cubic AgBC4N4 [P-43m, cubic] by HSE => electron band mass 2.37 m₀
rhombohedral BaTiO3 by r²SCAN+D3(BJ)-ATM => structural energy difference relative to the Amm2 form -0.45 meV/atom
monoclinic Sn2Zr2Se7Te [Pm, monoclinic] by r²SCAN+D3(BJ) => calculated energy band gap 0.00 eV
TiPd2 [I4/mmm], at 20 GPa by GGA-PBEsol => density of states N(E) averaged over approximately E_F ± 0.2 eV 0.623 states/eV per atom, Fermi-surface average of v_F 3.609 10⁵ m/s